Simulation summary

hydroxyl-terminated hexagonal La$_2$O$_3$(0001) with a surface OH density of 10.0 nm⁻², band of the bend of OH bonded to three La (mixed with the bend of OH bonded to Hf and La; the 2nd highest in wavenumber of 4 such; one mode per cell) at the reacting site after the step O-H* + O-HfCl3* → (O)2HfCl2* + HCl (earlier: HfCl4 binds at O-H and loses Cl as HCl), 1.2 nm² cell by DFT-PBEsol (remark: not checked against measurements; one of several forms of this termination; the product may have lower forms; rough, from few k-points) -> integrated IR absorption intensity per cell, summed over both in-plane polarisations 130 km/mol
α-Al$_2$O$_3$ (#167), (Ca$_\text{Al}$ + V$_\text{Al}$) complex, in its lowest form at each charge by DFT-HSE06 (remark: the supercell may bias an open shell's anisotropy; not checked against measurements) -> formation enthalpy change ΔH$_f$ of the defect (q = -3, E$_F$ = E$_{VBM}$) at -1.5% hydrostatic volumetric strain 438 meV, formation enthalpy change ΔH$_f$ of the defect (q = -3, E$_F$ = E$_{VBM}$) at +1.5% hydrostatic volumetric strain -452 meV, E$_{form}$(ε$_{biax}$ = -2%) − E$_{form}$(ε$_{biax}$ = 0), (001) plane, q = -3, E$_F$ = E$_V$ 476 meV, E$_{form}$(ε$_{biax}$ = +2%) − E$_{form}$(ε$_{biax}$ = 0), (001) plane, q = -3, E$_F$ = E$_V$ -1282 meV, strain-induced shift in formation energy for the lowest-energy defect orientation, uniaxial stress along [100], -1% strain, q = -3, E$_F$ = E$_{VBM}$ 19 meV, strain-induced shift in formation energy for the lowest-energy defect orientation, uniaxial stress along [100], +1% strain, q = -3, E$_F$ = E$_{VBM}$ -273 meV
reaction Sc(Me-amd)3* → Sc(CH3NC(CH3)NCH2)(Me-amd)2* + H* on Al/Sc-terminated Al3Sc(111) precovered with 6.9 H per nm², 2.03 nm² cell, Me-amd: N,N'-dimethylacetamidinate by harmonic transition-state theory on rev-vdW-DF2 (remark: this method missed its lab check on clean surfaces' barriers; the layer rearranges into a higher form than its reference, and a lower one may exist; the search may have missed a lower arrangement of the layer; may be too fast, as any rise to the separated fragments isn't counted) -> log10 k$_{fwd}$ (s⁻¹) at 200 °C 2.7, log10 k$_{fwd}$ (s⁻¹) at 300 °C 4.6, log10 k$_{fwd}$ (s⁻¹) at 400 °C 5.9, log10 of the reactive uptake coefficient at 300 °C, excluding site blocking by the layer -1.9
the aqueous cleavage of the Si-Si bond of SiF3-SiH2OH (a cluster model of silicon) by water, 3 further explicit waters, in pure water, associative path by ωB97M-V/SMD//B3LYP-D4 (remark: this method missed its lab check) -> product complex (PC) electronic energy relative to infinitely separated reactants -163.3 kJ mol⁻¹
cubic Y$_2$O$_3$ (#206), (Ca$_\text{Y}$ + N$_\text{O}$) complex, charge +2, spin 1, on the Y site with 6 O at a mean 2.28 Å, about C1 symmetry, nucleus: Y with 6 O at 2.13 to 2.62 Å, 3.37 Å from the atom with the most spin by r2SCAN on HSE06 geometries (remark: the isotropic part lacks core polarization) -> isotropic part of the ⁸⁹Y hyperfine tensor -3.10 MHz, Y-89 axial HFCC b (A∥ = a$_{iso}$ + 2b) -0.63 MHz
gaseous AlCl2(hmds), name: (bis(trimethylsilyl)amido)dichloroaluminium by binary-encounter-Bethe (BEB) theory on G0W0 levels//ωB97X-D3(BJ) (remark: not checked against measurements) -> 10 eV total electron ionisation (EI) cross-section 0.0697 Å², 12 eV total electron ionisation (EI) cross-section 0.762 Å², 15 eV total electron ionisation (EI) cross-section 4.67 Å², 20 eV total electron ionisation (EI) cross-section 13.9 Å², 30 eV total electron ionisation (EI) cross-section 26.2 Å², 50 eV total electron ionisation (EI) cross-section 35.6 Å²
polar o-phase (Pca21) ZrO$_2$ (010) film with 6 layers of metal ions and vacuum on both sides, polar axis c, with 3 H2O taken up on each face per 27 Å² cell by PBEsol on r2SCAN+rVV10 geometries (remark: the same calculation in r2SCAN+rVV10 missed its lab check; the bare film is only metastable) -> energy of adsorption on the initially bare film, per H$_2$O (negative when energetically favoured) -1.268 eV
layered hexagonal (held flat) AlN with Mg on 8.33% of the cation sites and Zr on 8.33% of the cation sites, clamped to the wurtzite phase's (0001) plane at +1% biaxial strain, one quasi-random Al40Mg4Zr4N48 cell by HSE06 on r2SCAN+rVV10 geometries (remark: this method missed its lab check) -> theoretical energy gap (counting any defect levels) 2.74 eV
beta-SiC, Si$_\text{i}$, net spin 1 μB at charge +3 and 2 μB at charge +2 by DD-r2SCAN (remark: the spin is unsure; depends on the cell's size; such values missed their lab check) -> emission linewidth at 0 K for electron capture by the +3 charge state 0.26 eV, free-to-bound emission linewidth at 0 K (hole capture in charge state +2) 0.28 eV
amorphous In-Ga-Zn oxide (In:Ga:Zn = 5:1:3), O atom (bonded to 2 In and 2 Zn; 2.49 Å from the defect) at interstitial H (charge +1; as a hydroxyl; nearest metals Zn at 2.6 Å, In at 2.6 Å, In at 2.7 Å, In at 2.7 Å and In at 2.8 Å) by HSE06 on r2SCAN geometries (remark: such values missed their lab check; a learned potential made the glass) -> C_Q(¹⁷O) -1.52 MHz
H at an interstitial site in amorphous In-Hf oxide (In:Hf = 5:1 at. ratio), mean over sites by HISS + transition-state theory with r2SCAN prefactors (remark: a learned potential made the glass; not checked against measurements; only 7 of 18 sites gave a value; in r2SCAN it would probably ionise first at some sites; a larger cell would probably lower r2SCAN's barrier at some sites) -> log₁₀ Γ (Γ in s⁻¹), minimum-barrier hop from metal-bonded H to hydroxyl, charge -1, T = 100 °C -0.1, log₁₀ Γ (Γ in s⁻¹), minimum-barrier hop from metal-bonded H to hydroxyl, charge -1, T = 250 °C 3.6, log₁₀ Γ (Γ in s⁻¹), minimum-barrier hop from metal-bonded H to hydroxyl, charge -1, T = 400 °C 5.7
Mg-alloyed rock-salt CaO containing 2 Mg in place of Ca per 16 formula units, one quasi-random cell, stress-free, space group Fmmm, pseudocubic axes a ≤ b ≤ c, single domain at 0 K and fixed strain by DFT (LDA) (remark: the same calculation in r2SCAN+rVV10 missed its lab check) -> mean static relative permittivity 16.8, ε$_a$(0) 16.7, total (electronic + ionic) dielectric constant along b 16.8, static permittivity parallel to the c axis 16.8
NbN (#187), dissolved Pd, rich limits set by the pure elements or spontaneous vacancies, ignoring other compounds by RPBE on r2SCAN geometries (remark: not checked against measurements) -> equilibrium activation energy for diffusion by the interstitial mechanism, relative to its most stable site (Nb-rich limit) 8.74 eV, equilibrium activation energy for diffusion by the interstitial mechanism, relative to its most stable site (N-rich limit) 10.65 eV
monoclinic HfO$_2$ (#14), (Nb$_\text{Hf}$ + Si$_\text{Hf}$) complex, net spin 1 μB at charge +2 and 0 μB at charge +1 by DFT-r2SCAN (remark: the same atoms are lower as another defect; one charge would lose its carrier to a band; from an extrapolated curve; such values missed their lab check) -> E$_{rel}$ (q = +2, from the q = +1 geometry) 0.77 eV, Huang–Rhys factor S for relaxation in charge state +2 from the geometry of charge state +1 22
wurtzite ZnO(0001) film sandwiched between C-terminated TiC(111) electrodes under short-circuit conditions, 8 cation planes thick, rock-salt TiC strained to fit the film, abrupt single-domain model, planes counted from the interface that the polarization points away from by r2SCAN+rVV10 (remark: not checked against measurements; the electrode is strained by up to 5.7%; an electrode reconstructed) -> LDOS at E$_F$ (cation plane 7) 0.00088 per eV per cation, LDOS at E$_F$ (cation plane 8) 0.0083 per eV per cation
amorphous SiO$_2$ slab bearing 4.1 OH per square nanometer of surface, band of the antisymmetric N-C stretch of CH3 bonded to N (mixed with the antisymmetric Si-O stretch of O bonded to two Si; the lower in wavenumber of 2 such; one mode per cell) at the reacting site after the step O-H* + SiMe2(NMe2)2 → O-SiMe(NMe2)2* + CH4, 1.5 nm² cell by rev-vdW-DF2 (remark: not checked against measurements; one small patch, and a learned potential made the glass; the product may have lower forms) -> out-of-plane IR intensity per cell 200 km/mol
wurtzite AlN (#186), W$_\text{Al}$, charge +2, 1 unpaired electron, no free-carrier scattering, averaged over directions by PBEsol (partly with r2SCAN force constants) + T-matrix and Boltzmann transport (remark: the same calculation in r2SCAN missed its lab check on dopants that give free carriers; the defect's scattering is probably a little low; leaves out scattering by the defect's spin or reorientation; from a small supercell, whose images affect the defect strongly; the force constants are rough; sensitive to a small gap between the defect's levels) -> defect concentration at which κ$_{latt}$(300 K) is 10% below its defect-free value 1.3e+18 cm⁻³, defect concentration at which κ$_{latt}$(300 K) is 50% below its defect-free value 2.7e+19 cm⁻³
phosphorus at the coincidence-lattice interface between the (111) face of Rh and the (001) face of TiN, one solute atom per 1.00 nm², matched at 16:11 surface cells, rotated by 4.3°, TiN strained by 2.4% and -0.8% by DFT-PBEsol (remark: the same calculation in r2SCAN missed its lab check; an idealized interface, with no sites tried inside the TiN) -> Rice-Wang embrittlement energy per solute atom, signed negative for embrittlers and positive for cohesion enhancers, solute ending up on the TiN fracture surface 1.72 eV
SiH3N(CH3)2 adsorbed on Si-terminated MnP-type RhSi(011) (axes b < a < c) precovered with 3.8 N(CH3)2 per nm², 1.58 nm² cell by RPBE//rev-vdW-DF2 (remark: the same calculation in rev-vdW-DF2 missed its lab check on clean surfaces; an adsorbed state may be short-lived; it may split as it lands) -> adsorption energy ΔE$_{ads}$ (exothermic negative) 0.60 eV
amorphous In-Ga-O with In:Ga = 1:2, O atom (neighbours Ga at 1.83 Å (which has 4 O), In at 2.07 Å (4 O), In at 2.13 Å (6 O)), defect-free, quenched sample 1, 1 eV broadening, energy scale calibrated to ZnO's measured peak by r2SCAN with half a core hole (remark: such values missed their lab check; a learned potential made the glass) -> oxygen K-edge photoabsorption onset (defined by σ reaching 0.25 Mb) 532.13 eV, centre of gravity of the oxygen K-edge X-ray absorption spectrum over 528–548 eV 538.61 eV, oxygen K-edge absorption peak energy (1st of 3 peaks) 533.9 eV, absorption peak position E$_{peak}$ at the O K edge (peak 2 of 3) 536.5 eV, O K-edge XANES peak position (peak 3 of 3) 540.1 eV
single Zn adatom on the Cu(100) surface by transition-state theory on r2SCAN+rVV10 (remark: this method missed its lab check on barriers) -> hopping rate per path in the easiest direction at 25 °C 1.3e+06 s⁻¹, hopping rate per path in the easiest direction at 100 °C 2.5e+07 s⁻¹, hopping rate per path in the easiest direction at 250 °C 7.6e+08 s⁻¹, hopping rate per path in the easiest direction at 400 °C 5.1e+09 s⁻¹
ferroelectric LiNbO$_3$ (#161), Ir$_\text{Li}$ by G0W0@r2SCAN + r2SCAN relaxation energies (remark: spin-orbit coupling matters here, and is left out; a charge may not be stable; less sure for a partly filled d or f shell; the host's gap is unsure; not converged with the cell's size; not checked against measurements) -> ε(+3/+2) − E$_v$ 2.25 eV
α-AlF3(01-12) at its sixfold site, reaction Al(acac)* + 2 F* → Al vacancy + AlF2(acac)(g) at a top Al atom (originally bonded to 6 F), 1.92 nm² cell by HSE06-D3(BJ)//r2SCAN+rVV10 (remark: not checked against measurements) -> etch product desorption energy 5.33 eV
Ni(CH$_2$CHCH$_2$)$_2$ adsorbed on a silicon-terminated NiSi$_2$(111) slab precovered with 15.6 nickel atoms per nm², 1.15 nm² cell by RPBE//rev-vdW-DF2 (remark: the same calculation in rev-vdW-DF2 missed its lab check on clean surfaces; an adsorbed state may be short-lived; it binds differently on the clean surface) -> change in adsorption energy relative to the clean surface (positive = weaker binding) 0.84 eV